## (110)-oriented GaP covered with 1-plane Si, then H, then Au
LDA results
n-type barrier height φBn: 2.04 eV
log₁₀ of the areal density of midgap states: 13.68 per eV and cm²
Fermi-level pinning slope S: 0.39

## hexagonal IrB (space group P-6m2)
r²SCAN+rVV10 results
mass density: 15.77 g/cm³
signed distance to the hull of all other phases (positive above): 30 meV atom⁻¹
cohesive energy: 7.15 eV atom⁻¹
density of states at the Fermi energy: 0.41 per eV per atom